DFT results

When the reaction CH3NH2* → CH3NH* + H* on Al-terminated Al3Ti(110) is calculated with harmonic transition-state theory on optB88-vdW//rev-vdW-DF2 (remark: the same calculation in rev-vdW-DF2 missed its lab check on barriers), the log10 of the forward rate constant in s⁻¹ at 200 °C is 3.0, the log10 of the forward rate constant in s⁻¹ at 300 °C is 4.8, the log10 of the forward rate constant in s⁻¹ at 400 °C is 6.1, the log₁₀(k_−1/s⁻¹), reverse step, per site with θ = 1 for each reacting adsorbate, T = 300 °C is 1.3 and the log₁₀ of the surface reaction probability per collision from the gas phase at 300 °C is -3.0.

We ran harmonic transition-state theory on rev-vdW-DF2 on the elementary step SiH* + * → H* + Si* on Rh(211) with 20.6 Si/nm² pre-adsorbed (lateral cell area: 1.07 nm²) (remark: this method missed its lab check on clean surfaces' barriers; the surface itself rearranges; the layer rearranges into a lower form than its reference; the layer has a lower arrangement that the search missed; the barrier may be too high, as the path starts above the reactants' lowest state; counts from the reactant's rearranged layer; the top may be too high, as its layer is in a higher form than the reactant's; a lower path, on which other bonds change too, may exist) and found that its log10 of the forward rate constant in s⁻¹ at 200 °C is -0.1, its log10 of the forward rate constant in s⁻¹ at 300 °C is 2.2 and its log10 of the forward rate constant in s⁻¹ at 400 °C is 3.8.

When the conversion of adsorbed CH2C and adsorbed oxygen into adsorbed CHC and adsorbed OH on Ir(111) is calculated with harmonic transition-state theory on r²SCAN+rVV10//rev-vdW-DF2 (remark: the same calculation in rev-vdW-DF2 missed its lab check on barriers), the log10 of the forward rate coefficient in s⁻¹ per surface site at 200 °C, for unit coverages of the reactants is -3.4, the log10 of the forward rate coefficient in s⁻¹ per surface site at 300 °C, for unit coverages of the reactants is -0.5, the log10 of the forward rate coefficient in s⁻¹ per surface site at 400 °C, for unit coverages of the reactants is 1.6 and the log₁₀(k_−1/s⁻¹), reverse step, per site with θ = 1 for each reacting adsorbate, T = 300 °C is 6.3.

We ran harmonic transition-state theory on RPBE//rev-vdW-DF2 on the dissociation step Mo(NH2)(HF)(ad) → Mo(NH2)(ad) + HF(ad) on β-Mo2N(001) with mixed Mo/N termination (remark: only an estimate, as no saddle converged) and found that its log10 of the forward rate constant in s⁻¹ at 200 °C is 10.0, its log10 of the forward rate constant in s⁻¹ at 300 °C is 10.6, its log10 of the forward rate constant in s⁻¹ at 400 °C is 11.0 and its log₁₀(k_−1/s⁻¹), reverse step, per site with θ = 1 for each reacting adsorbate, T = 300 °C is 13.1.

We ran harmonic transition-state theory on r²SCAN+rVV10//rev-vdW-DF2 on Ru(C2H5)(ads) → Ru(ads) + C2H5(ads) on Ru(0001) (remark: the same calculation in rev-vdW-DF2 missed its lab check on barriers) and found that its log10 of the forward rate constant in s⁻¹ at 200 °C is 7.0, its log10 of the forward rate constant in s⁻¹ at 300 °C is 7.9, its log10 of the forward rate constant in s⁻¹ at 400 °C is 8.5 and its log₁₀(k_−1/s⁻¹), reverse step, per site with θ = 1 for each reacting adsorbate, T = 300 °C is 9.0.

When the reaction CH2CH* → CH2* + CH* on Al/Co-terminated CoAl(110) is calculated with harmonic transition-state theory on RPBE//rev-vdW-DF2, the log10 of the forward rate constant in s⁻¹ at 200 °C is 0.0, the log10 of the forward rate constant in s⁻¹ at 300 °C is 2.3, the log10 of the forward rate constant in s⁻¹ at 400 °C is 4.0 and the log₁₀(k_−1/s⁻¹), reverse step, per site with θ = 1 for each reacting adsorbate, T = 300 °C is 2.8.

When *Ni(C2H5)Cl + *H → *NiCl + *C2H6 on the mixed Al/Ni-terminated NiAl(110) surface is calculated with harmonic transition-state theory on optB88-vdW//rev-vdW-DF2 (remark: the same calculation in rev-vdW-DF2 missed its lab check on barriers; the saddle is only one stage's, and another may be higher; DFT didn't follow the whole path), the log10 of the forward rate coefficient in s⁻¹ per surface site at 200 °C, for unit coverages of the reactants is 9.0, the log10 of the forward rate coefficient in s⁻¹ per surface site at 300 °C, for unit coverages of the reactants is 9.7, the log10 of the forward rate coefficient in s⁻¹ per surface site at 400 °C, for unit coverages of the reactants is 10.2 and the log₁₀(k_−1/s⁻¹), reverse step, per site with θ = 1 for each reacting adsorbate, T = 300 °C is 6.6.

We ran harmonic transition-state theory on RPBE//rev-vdW-DF2 on the reaction CH3C(CH2)NH2* → CH2C(CH2)NH2* + H* on Ni-terminated δ-Ni2Si(100) (axes b < a < c) and found that its log10 of the forward rate constant in s⁻¹ at 200 °C is 5.0, its log10 of the forward rate constant in s⁻¹ at 300 °C is 6.5, its log10 of the forward rate constant in s⁻¹ at 400 °C is 7.5, its log₁₀(k_−1/s⁻¹), reverse step, per site with θ = 1 for each reacting adsorbate, T = 300 °C is 8.2 and its log₁₀ of the surface reaction probability per collision from the gas phase at 300 °C is -5.2.

We ran harmonic transition-state theory on optB88-vdW//rev-vdW-DF2 on the reaction CH3CH2CH3* → CH3CH2CH2* + H* on Ni(111) (remark: the same calculation in rev-vdW-DF2 missed its lab check on barriers) and found that its log10 of the forward rate constant in s⁻¹ at 200 °C is 4.4, its log10 of the forward rate constant in s⁻¹ at 300 °C is 5.7, its log10 of the forward rate constant in s⁻¹ at 400 °C is 6.6, its log₁₀(k_−1/s⁻¹), reverse step, per site with θ = 1 for each reacting adsorbate, T = 300 °C is 8.3 and its log₁₀ of the surface reaction probability per collision from the gas phase at 300 °C is -5.7.

We ran harmonic transition-state theory on optB88-vdW//rev-vdW-DF2 on the fragmentation of the Si(CH3)2(OC(CH3)(CHC(CH3)(O))) adsorbate into surface-bound Si(CH3)(OC(CH3)(CHC(CH3)(O))) and CH3 species on the molybdenum (110) surface (remark: the same calculation in rev-vdW-DF2 missed its lab check on barriers) and found that its log10 of the forward rate constant in s⁻¹ at 200 °C is 7.8, its log10 of the forward rate constant in s⁻¹ at 300 °C is 8.7, its log10 of the forward rate constant in s⁻¹ at 400 °C is 9.3 and its log₁₀(k_−1/s⁻¹), reverse step, per site with θ = 1 for each reacting adsorbate, T = 300 °C is 5.2.

When the reaction AlH(CH3)2F* + TiF3* → Ti(CH3)F3* + AlH(CH3)F* on Al-terminated γ-TiAl(110) is calculated with harmonic transition-state theory on r²SCAN+rVV10//rev-vdW-DF2 (remark: the same calculation in rev-vdW-DF2 missed its lab check on barriers; the energy of spin polarization is rev-vdW-DF2's; the barrier may be too low, as DFT didn't follow the whole path; the slab's lower magnetic state isn't used), the log10 of the forward rate coefficient in s⁻¹ per surface site at 200 °C, for unit coverages of the reactants is 8.6, the log10 of the forward rate coefficient in s⁻¹ per surface site at 300 °C, for unit coverages of the reactants is 8.9 and the log10 of the forward rate coefficient in s⁻¹ per surface site at 400 °C, for unit coverages of the reactants is 9.2.

We ran harmonic transition-state theory on rev-vdW-DF2 on HCO* → CO* + H* on the Al-terminated RuAl(100) surface (remark: this method missed its lab check on barriers) and found that its log10 of the forward rate constant in s⁻¹ at 200 °C is 7.7, its log10 of the forward rate constant in s⁻¹ at 300 °C is 8.9, its log10 of the forward rate constant in s⁻¹ at 400 °C is 9.8 and its log₁₀(k_−1/s⁻¹), reverse step, per site with θ = 1 for each reacting adsorbate, T = 300 °C is 10.7.

We ran harmonic transition-state theory on r²SCAN+rVV10//rev-vdW-DF2 on Ta(HBr)NBr4* → TaNBr4* + HBr* on the N-terminated ε-TaN(10-11) surface (remark: the same calculation in rev-vdW-DF2 missed its lab check on barriers; the barrier may be too low, as DFT didn't follow the whole path) and found that its log10 of the forward rate constant in s⁻¹ at 200 °C is 11.9, its log10 of the forward rate constant in s⁻¹ at 300 °C is 12.2, its log10 of the forward rate constant in s⁻¹ at 400 °C is 12.3 and its log₁₀(k_−1/s⁻¹), reverse step, per site with θ = 1 for each reacting adsorbate, T = 300 °C is -6.5.

We ran harmonic transition-state theory on r²SCAN+rVV10//rev-vdW-DF2 on the dissociation of adsorbed C2H5 into adsorbed CH3CH and H on W(110) (remark: the same calculation in rev-vdW-DF2 missed its lab check on barriers) and found that its log10 of the forward rate constant in s⁻¹ at 200 °C is 9.5, its log10 of the forward rate constant in s⁻¹ at 300 °C is 10.2, its log10 of the forward rate constant in s⁻¹ at 400 °C is 10.6 and its log₁₀(k_−1/s⁻¹), reverse step, per site with θ = 1 for each reacting adsorbate, T = 300 °C is 4.1.

When the dissociation of adsorbed CH3O into adsorbed HCHO and H on the Al/Sc-terminated Al3Sc(111) surface is calculated with harmonic transition-state theory on rev-vdW-DF2 (remark: this method missed its lab check on barriers), the log10 of the forward rate constant in s⁻¹ at 200 °C is 0.6, the log10 of the forward rate constant in s⁻¹ at 300 °C is 2.7, the log10 of the forward rate constant in s⁻¹ at 400 °C is 4.1 and the log₁₀(k_−1/s⁻¹), reverse step, per site with θ = 1 for each reacting adsorbate, T = 300 °C is 4.6.

We ran harmonic transition-state theory on optB88-vdW//rev-vdW-DF2 on bromine transfer from adsorbed SiBr3CH3 to the Si-terminated TiSi(210) surface (b < c < a setting) to form adsorbed SiBr2CH3 (remark: the same calculation in rev-vdW-DF2 missed its lab check on barriers) and found that its log10 of the forward rate constant in s⁻¹ at 200 °C is 10.4, its log10 of the forward rate constant in s⁻¹ at 300 °C is 10.8, its log10 of the forward rate constant in s⁻¹ at 400 °C is 11.0, its log₁₀(k_−1/s⁻¹), reverse step, per site with θ = 1 for each reacting adsorbate, T = 300 °C is -3.9 and its log₁₀ of the surface reaction probability per collision from the gas phase at 300 °C is 0.0.

When the surface reaction SiCl2N(C(CH3)(NCH3))(CH3)(ads) → SiClN(C(CH3)(NCH3))(CH3)(ads) + Cl(ads) on NiSi(111) (Ni/Si termination) is calculated with harmonic transition-state theory on RPBE//rev-vdW-DF2, the log10 of the forward rate constant in s⁻¹ at 200 °C is 12.7, the log10 of the forward rate constant in s⁻¹ at 300 °C is 13.1, the log10 of the forward rate constant in s⁻¹ at 400 °C is 13.1 and the log₁₀(k_−1/s⁻¹), reverse step, per site with θ = 1 for each reacting adsorbate, T = 300 °C is 9.1.

We ran harmonic transition-state theory on RPBE//rev-vdW-DF2 on the reaction Ir(C2H5)(CO)3* + H* → Ir(CO)3* + C2H6* on Al/Ir-terminated IrAl(110) and found that its log10 of the forward rate coefficient in s⁻¹ per surface site at 200 °C, for unit coverages of the reactants is 1.7, its log10 of the forward rate coefficient in s⁻¹ per surface site at 300 °C, for unit coverages of the reactants is 3.6, its log10 of the forward rate coefficient in s⁻¹ per surface site at 400 °C, for unit coverages of the reactants is 5.0 and its log₁₀(k_−1/s⁻¹), reverse step, per site with θ = 1 for each reacting adsorbate, T = 300 °C is -1.2.

We ran harmonic transition-state theory on r²SCAN+rVV10//rev-vdW-DF2 on the reaction Cu(iPr-amd)* → Cu* + iPr-amd* on Al-terminated θ-CuAl2(001) precovered with 3.8 CH3 per nm² (1.83 nm² cell, iPr-amd: N,N'-diisopropylacetamidinate) (remark: the same calculation in rev-vdW-DF2 missed its lab check on clean surfaces' barriers; the surface itself rearranges; the layer rearranges into a lower form than its reference; the search may have missed a lower arrangement of the layer; may be too fast, as any rise to the separated fragments isn't counted) and found that its log10 of the forward rate constant in s⁻¹ at 200 °C is 2.9, its log10 of the forward rate constant in s⁻¹ at 300 °C is 4.5, its log10 of the forward rate constant in s⁻¹ at 400 °C is 5.7 and its base-10 logarithm of the reaction probability per incident gas molecule at 300 °C, if not blocked by the layer is 0.0.

When MoOBr* → MoBr* + O* on the Si-terminated Mo3Si(110) surface is calculated with harmonic transition-state theory on RPBE//rev-vdW-DF2, the log10 of the forward rate constant in s⁻¹ at 200 °C is 3.7, the log10 of the forward rate constant in s⁻¹ at 300 °C is 5.3, the log10 of the forward rate constant in s⁻¹ at 400 °C is 6.5 and the log₁₀(k_−1/s⁻¹), reverse step, per site with θ = 1 for each reacting adsorbate, T = 300 °C is 7.8.

We ran harmonic transition-state theory on optB88-vdW//rev-vdW-DF2 on Co(CO)(NO)* → Co(CO)* + NO* on Co/Si-terminated CoSi(100) (remark: the same calculation in rev-vdW-DF2 missed its lab check on barriers; an earlier saddle may be higher) and found that its log10 of the forward rate constant in s⁻¹ at 200 °C is 5.0, its log10 of the forward rate constant in s⁻¹ at 300 °C is 6.3, its log10 of the forward rate constant in s⁻¹ at 400 °C is 7.3 and its log₁₀(k_−1/s⁻¹), reverse step, per site with θ = 1 for each reacting adsorbate, T = 300 °C is 10.9.

When the reaction Si2H6* + Br* → SiH3SiH2* + HBr* on Si-terminated NbSi2(10-12) is calculated with harmonic transition-state theory on RPBE//rev-vdW-DF2, the log10 of the forward rate coefficient in s⁻¹ per surface site at 200 °C, for unit coverages of the reactants is -1.0, the log10 of the forward rate coefficient in s⁻¹ per surface site at 300 °C, for unit coverages of the reactants is 1.6, the log10 of the forward rate coefficient in s⁻¹ per surface site at 400 °C, for unit coverages of the reactants is 3.5 and the log₁₀(k_−1/s⁻¹), reverse step, per site with θ = 1 for each reacting adsorbate, T = 300 °C is 7.4.

When the dissociation of adsorbed CH3NH into adsorbed CH3N and H on the N/Ti-terminated TiN(100) surface is calculated with harmonic transition-state theory on optB88-vdW//rev-vdW-DF2 (remark: the same calculation in rev-vdW-DF2 missed its lab check on barriers), the log10 of the forward rate constant in s⁻¹ at 200 °C is -2.0, the log10 of the forward rate constant in s⁻¹ at 300 °C is 0.6, the log10 of the forward rate constant in s⁻¹ at 400 °C is 2.4 and the log₁₀(k_−1/s⁻¹), reverse step, per site with θ = 1 for each reacting adsorbate, T = 300 °C is 7.0.

When the reaction Ti(N(CH3)2)* → Ti(CH3NCH2)* + H* on Si-terminated C49-TiSi2(021) (axes a < c < b) is calculated with harmonic transition-state theory on RPBE//rev-vdW-DF2 (remark: the barrier may be too low, as DFT didn't follow the whole path), the log10 of the forward rate constant in s⁻¹ at 200 °C is 1.1, the log10 of the forward rate constant in s⁻¹ at 300 °C is 3.1, the log10 of the forward rate constant in s⁻¹ at 400 °C is 4.5 and the log₁₀(k_−1/s⁻¹), reverse step, per site with θ = 1 for each reacting adsorbate, T = 300 °C is 6.0.